Computed values

According to hybrid DFT (HSE06), WIr2Co in Ama2 (remark: doubtful) has a volume per atom of 13.7 Å³/atom.
According to DFT (r2SCAN), monoclinic Mg₂Be₂Zn₃S₇ in Cm has a reciprocal of the direction-averaged inverse hole effective mass of 0.651 m_0.
At the MS-PBEl level, cubic HfPdNiAl in F-43m (at the lattice parameters of HfPdAuAl) shows a net magnetic moment μ of 0.00 μB per atom.
According to DFT (r2SCAN), Lu4CO3 in Cmmm (-1.5% biaxial strain in the (001) plane) has a density of states within about 0.2 eV of the Fermi energy of 0.243 states/eV per atom and an average of the two in-plane principal stresses (tension taken as positive) of -5.530 GPa.
According to DFT (r2SCAN), MoW7 in P4/mmm has a volume per atom of 15.9 Å³/atom.
At the LDA (VWN) level, infinite-layer YNiO2 in P4/mmm (remark: doubtful) shows a net magnetic moment μ of 0.00 μB per atom.
According to DFT (r2SCAN), Ni2Ge in P63/mmc has a lattice parameter a of 3.981 angstrom, a c-axis length of 5.031 angstrom, a crystallographic density Dx of 9.138 g/cm^3, an average nearest-neighbor distance of 2.371 angstrom, a shortest Ge–neighbor distance in the first coordination shell of 2.299 angstrom and a largest Ge–ligand distance in the first coordination shell of 2.620 angstrom. In the lab, Ni2Ge (P63/mmc) shows a = 3.934, c = 5.056 Å (B8_1).
At the BLYP level, orthorhombic TiNbCo₃Al₃ in Pmm2 (remark: doubtful: it includes the strain energy of another functional's geometry) shows a heat of formation of -0.22 eV/atom.